Simulation summary

r2SCAN meta-GGA predicts that a (0001) slab of hexagonal ErZnAl [P6_3/mmc, #194] (top layer ZnAl, then Er) has an electron work function of 4.32 eV.